Simulation summary

Compound	Case	Functional	Remark	Result
rutile TiO2, clean (110) surface	ordered monolayer of the thiol C6HF5S (R-SH → RS* + H*, R = pentafluorophenyl, H* on a surface anion), 2.09 molecules/nm², 2 per cell	BEEF-vdW on rev-vdW-DF2 geometries	not checked against measurements; sensitive to the slab's thickness	reaction energy per molecule (from the uncoated surface and the gas, negative if favourable) -0.85 eV
bare Ni(111)	ordered monolayer of the phosphonic acid C2H7O3P (R-PO(OH)2 → RPO3H* + ½ H2, R = ethyl), 4.81 molecules per nm², 1 per cell	r²SCAN+rVV10 on rev-vdW-DF2 geometries	not checked against measurements	reaction energy per molecule (from the uncoated surface and the gas, negative if favourable) -1.99 eV; work function of the uncoated surface 5.02 eV